First-principles data

formula; symmetry; case; theory; remark; result
O vacancy with extra NH, near the a-HfO2/a-In2O3 interface; -; at a depth of 2.4 Å in amorphous In2O3 from interface 1; HSE06; "one site in one model; a metastable level; the glass itself may hold the carrier; the passivant doesn't stay bonded at the defect; includes a wider rearrangement of the stack; this method missed its lab check"; thermodynamic charge-state transition energy (+4/+3) measured from the valence band top of amorphous In2O3 1.39 eV
CH3CHOH/Ir(111) precovered with hfac at a density of 1.9 nm⁻²; -; 1.61 nm² cell, hfac: hexafluoroacetylacetonate; optB88-vdW//rev-vdW-DF2; the same calculation in rev-vdW-DF2 missed its lab check on clean surfaces; ΔE_form with CH4, H2O and H2 gases as the energy reference 1.07 eV
a-InGaO (In:Ga = 1:1); -; "In atom (bonded to 5 O; 3.07 Å from the defect) (the higher in shift of 2 such) at interstitial H (charge -1; as H on metal; nearest metals Ga at 1.7 Å, Ga at 2.0 Å, In at 3.1 Å, In at 3.1 Å and In at 3.3 Å)"; r²SCAN; "not checked against measurements; a learned potential made the glass; usually not the lowest form at this charge; without the cell's charged background, about 0.2 eV higher per unit of positive charge; with the core hole its sign may differ"; "In 1s XPS binding energy shift (initial-state approximation) referenced to the mean of all In sites in the defect-free film 0.31 eV; In 1s binding energy shift without final-state effects, relative to the same atom in the absence of the defect 0.02 eV"
Co; P63/mmc; interstitial F, ferromagnetic, under 1 bar of F2, if no compound forms; PBEsol on rescaled RPBE geometries; not checked against measurements; "log₁₀ solubility of F (F/host atomic ratio) at 100 °C -29.6; log₁₀ solubility of F (F/host atomic ratio) at 400 °C -18.3; log₁₀ solubility of F (F/host atomic ratio) at 800 °C -13.0"
monoclinic ZrO2; -; C-La pair (C_O–La_Zr), charge -1, on the O site with 4 Zr at 2.15 to 2.27 Å, atom: Zr with 6 O at 2.04 to 2.40 Å and 1 C at 2.10 Å, 2.1 Å from the defect; r²SCAN ΔSCF; such values missed their lab check, which had only other elements; "Zr 3d binding energy shift with respect to the pristine bulk -1.32 eV; initial-state Zr 3d binding-energy shift with respect to the pristine crystal -1.03 eV; final-state contribution to the Zr 3d core-level shift relative to the perfect crystal -0.29 eV"
wurtzite ZnO; P63mc; Te on O's site, net spin 1 μB at charge +1 and 0 μB at charge 0; HSE06; such values missed their lab check; full width at half maximum of the emission band at 0 K for electron capture at charge +1 0.37 eV
a-GaZnO (Ga:Zn = 1:5); -; "O atom (bonded to 1 Ga and 3 Zn; 2.74 Å from the defect) at an O vacancy holding one H (charge +1; as H on metal; the missing O was bonded to 4 Zn; nearest metals Zn at 1.9 Å, Zn at 2.0 Å, Zn at 2.0 Å, Zn at 2.4 Å and Zn at 3.1 Å)"; HSE06 on r²SCAN geometries; "such values missed their lab check; a learned potential made the glass; the sign means little, as η is near 1"; oxygen-17 quadrupolar coupling C_Q -2.22 MHz
one Cl atom replacing one O atom in a-InGaZnO4; -; Fermi level at the conduction band edge, reference states ½Cl2 and ½O2, oxygen site with original nearest neighbors Zn (1.91 Å) and In (2.16, 2.16, 2.29 Å); HISS; "a learned potential made the glass; not checked against measurements; one site in one model"; defect formation energy E^f[X^q] for q = +1 2.76 eV
a-InGaO (In:Ga = 3:1); -; "O atom (neighbours Ga at 1.89 Å (which has 4 O), Ga at 1.99 Å (5 O), In at 2.20 Å (6 O), In at 2.31 Å (7 O); 2.47 Å from the defect) at interstitial H (charge -1; as H on metal; nearest metals Ga at 1.7 Å, In at 2.0 Å, Ga at 2.6 Å, In at 3.6 Å and Ga at 3.7 Å)"; LAK on r²SCAN geometries; "such values missed their lab check; a learned potential made the glass; usually not the lowest form at this charge"; "oxygen-17 quadrupolar coupling C_Q -1.79 MHz; EFG tensor asymmetry 0.74"
ordered Hf0.5Zr0.5O2; Pc; H-H pair (H_i–H_i), polar orthorhombic phase, Hf and Zr in alternate (001) planes, charge -2, C1 symmetry, local vibrational mode: the 6th highest of 6, shared by the defect's H and H; r²SCAN; -; "fraction of the mode's kinetic energy on the defect H atom that is closer to its nearest Zr 0.62; proportion of the vibrational mode's kinetic energy carried by the defect H with the larger separation from its closest Zr 0.25; fraction of the mode's kinetic energy on one O atom 2.25 Å from the defect H atom 0.03"
adsorbed CH2CH2I on Ru(0001) bearing 2.9 preadsorbed trimethylenemethane (tmm) units per nm²; -; 1.02 nm² cell, tmm: trimethylenemethane; RPBE//rev-vdW-DF2; "the same calculation in rev-vdW-DF2 missed its lab check on clean surfaces; an adsorbed state may be short-lived"; ΔE_form with CH4, HI and H2 gases as the energy reference 3.62 eV
amorphous Ga-Zn oxide (Ga:Zn = 2:1); -; "O atom (neighbours Ga at 1.87 Å (which has 4 O), Ga at 1.87 Å (4 O), Ga at 2.07 Å (3 O); 3.14 Å from the defect) at an O vacancy (charge 0; the missing O was bonded to 3 Ga; nearest metals Ga at 1.4 Å, Ga at 1.5 Å, Ga at 2.8 Å, Ga at 3.4 Å and Ga at 3.6 Å)"; r²SCAN; "such values missed their lab check; a learned potential made the glass; includes a lasting rearrangement of the glass"; "oxygen-17 quadrupolar coupling C_Q 6.00 MHz; EFG tensor asymmetry 0.41"
Ni(CO) adsorbed on Si-terminated NiSi2(111) precovered with 15.6 Ni per nm²; -; 1.15 nm² cell; rev-vdW-DF2; -; "net adsorbate charge (Bader partitioning of the electron density) -0.02 e; change in surface work function after adsorption 0.19 eV; harmonic ν_max of the adsorbate 2017 1/cm"
first intermediate in the aqueous cleavage of the Ge-O bond of GeF3-OSi(OH)3 (a cluster model of a silicate of Ge) by water; -; "3 further explicit waters, in pure water, associative path; at this point: adduct"; B3LYP-D4/C-PCM; -; Ge–O distance to the leaving group 1.757 Å
amorphous-phase HfSiO4; -; reaction Hf-O + H2S → Hf-SH + H-O of one molecule with one Hf-O bond, mean from a sample of 3 typical bonds; r²SCAN+rVV10; "this method missed its lab check on reaction energies; a learned potential made the glass; the search is unsure in glasses with a metal; many such bonds gave no path; at some sites the attacked bond doesn't fully break; at some sites it includes a lasting rearrangement of the glass"; reaction energy ΔE referenced to the isolated molecule and the bare glass, negative if favorable 0.78 eV
zinc-blende GaP; F-43m; Ta on Ga's site, net spin 0 μB at charge +2 and 1 μB at charge +1; r²SCAN; such values missed their lab check; "Franck–Condon shift d_FC in charge state +2, from the geometry of charge state +1 0.11 eV; electron–phonon coupling strength (Huang–Rhys factor) in charge state +2, from the geometry of charge state +1 4.2; 1D effective phonon energy ħΩ, charge +2, +2/+1 CCD 24 meV; Franck–Condon shift d_FC in charge state +1, from the geometry of charge state +2 0.12 eV; electron–phonon coupling strength (Huang–Rhys factor) in charge state +1, from the geometry of charge state +2 4.2; 1D effective phonon energy ħΩ, charge +1, +2/+1 CCD 25 meV"